Simulation summary

## p(2×2) buckled-dimer reconstruction of clean Si(100), band of the N-C stretch of CH2 bonded to C and N (mixed with the rock of CH3 bonded to C; the lower in wavenumber of 2 such; 2 modes per cell) at the reacting site after the step Hf(NEtMe)4 → Hf(NEtMe)3* + NEtMe*, 1.2 nm² supercell
rev-vdW-DF2 results
remark: the product may have lower forms
intensity-weighted band center in the harmonic approximation: 834 cm⁻¹

## polar orthorhombic HfO2 (space group 29) with cation-site Sc at 12.5% and compensating O vacancies on 3.12% of the O sublattice, fully relaxed, one Hf28Sc4O62 special quasirandom structure (SQS), single-domain, x_1 along the long axis and x_3 along P, with P referenced to fluorite
LDA results
remark: not checked against measurements
elastic modulus C44: 79 GPa
elastic modulus C55: 79 GPa
elastic modulus C66: 116 GPa

## B-substituted Al0.67Sc0.33N in the layered hexagonal phase, kept flat, with B at 16.7% cation-site occupancy, in-plane cell vectors of the wurtzite phase's (0001) plane scaled by +3% biaxial strain, one special quasi-random Al24Sc16B8N48 cell
r²SCAN+rVV10 results
effective coordination number (ECN) of N: 2.7
mean bond length at N sites: 1.759 Å

## w-Ga0.750Sc0.250N with a 180° domain wall on (11-20), armchair polarity-inversion boundary, single sample of random alloy occupancy over 240 sites
r²SCAN+rVV10 results
single-domain lattice parameter a: 3.264 Å
unit-cell parameter c in the single-domain state: 5.208 Å

## Nb (space group Im-3m), hop of a single Mo impurity into an adjacent Nb vacancy, jump distance 2.86 Å, fractional displacement (0.5, 0.5, 0.5)
r²SCAN + a wind-force scattering model results
remark: this method missed its lab check; its sign is often wrong in transition metals
K (= Z*_w·ρ, j ∥ jump direction, negative along the electron flow): 126 μΩ-cm

## O-site F in amorphous In-Zn mixed oxide ([In]:[Zn] = 2:1), avg. over sites
HISS results
remark: a learned potential made the glass; not checked against measurements
reaction energy ΔE for V_O (charge +2) + ½F2 → filled site (charge +1) with E_F at the conduction band minimum (negative if favourable): -4.44 eV

## antiparallel ZrS2/H-MoTe2 heterobilayer with AbA BaC stacking (ZrS2 on top), bottom-up stacking notation, uppercase anions, strained into a commensurate 1×1 cell
LDA results
remark: not checked against measurements; rough, as the gap is nearly or fully closed
absolute VBM position (referenced to the vacuum above): -5.690 eV
CB edge position vs. top vacuum level: -5.698 eV

## wurtzite GaN (space group P63mc), substitutional technetium on the gallium site, most stable geometry for each charge state
DD-r²SCAN results
remark: not checked against measurements
lowest principal value of the force dipole tensor at defect charge q = 0 (positive when it dilates the crystal): 3.1 eV
P_2 (q = 0), elastic dipole tensor eigenvalue with P_1 ≤ P_2 ≤ P_3 (positive for expansion): 6.1 eV
elastic dipole tensor, max. principal value (q = 0, > 0 for expansion): 6.1 eV

## tetragonal polymorph of Hf0.5Zr0.5O2 (P42/nmc) with cerium replacing 12.5% of the host cations, -2% biaxial strain relative to the polar phase's (001) plane, lowest-energy orientation for this phase, one Hf14Zr14Ce4O64 SQS cell
r²SCAN+rVV10 results
average AIM (Bader) charge of Ce: 2.42 e
average AIM (Bader) charge of Hf: 2.73 e
average AIM (Bader) charge of Zr: 2.69 e
average AIM (Bader) charge of O: -1.34 e

## α-cristobalite SiO2(101) slab with single (Q3) silanols at a coverage of 4.9 nm⁻², C atom (in C9H17N2Zr; bonded to H, 2 C and Zr; one of 5 alike) of the adsorbed product of the step O-H* + ZrCp(NMe2)3 → O-Zr(C5H5)(NMe2)2* + HNMe2, adsorbed at an areal density of 0.61/nm²
r²SCAN ΔSCF on r²SCAN+rVV10 geometries results
remark: not checked against measurements; the product may have lower forms
core-level C 1s binding-energy shift (relative to C bonded to H, 2 C and Zr in gaseous ZrCp(NMe2)3): 0.38 eV
initial-state part of the C 1s shift (relative to C bonded to H, 2 C and Zr in gaseous ZrCp(NMe2)3): 0.86 eV
final-state (screening) part of the C 1s shift (relative to C bonded to H, 2 C and Zr in gaseous ZrCp(NMe2)3): -0.48 eV

## gas-phase reaction NbF5(OMe2) → NbF5 + Me2O
ωB97M-V//PBE0-D3(BJ) results
remark: not checked against measurements
bond dissociation enthalpy (BDE) at 298 K: 97.8 kJ mol⁻¹
ΔG_rxn at 298 K and 1 bar: 53 kJ mol⁻¹
ΔG_rxn at 500 K and 1 bar: 22 kJ mol⁻¹
ΔG_rxn at 700 K and 1 bar: -8 kJ mol⁻¹

## bilayer of H-WSTe (S-W-Te from the bottom) on WSe2 in AbA AcA stacking, bottom-up stacking notation, uppercase anions, strained into a commensurate 1×1 cell
r²SCAN+rVV10 results
remark: not checked against measurements
ΔE_tot w.r.t. AbA BaB stacking: 73.54 meV per unit cell
interlayer spacing d (between the facing atomic planes): 3.747 Å
electrostatic potential jump from the vacuum below to the vacuum above: 1422.2 mV